Calculations on tetragonal Ba4Mg5Y (P4/mmm) with DFT (PBEsol) yield a lowest q = 0 optical phonon frequency ν_opt (minus sign if imaginary) of 36.58 cm⁻¹.
Calculations on CaY3Bi4 (P2/c) with DFT (PBEsol) yield a lowest q = 0 optical phonon frequency ν_opt (minus sign if imaginary) of 40.53 cm⁻¹.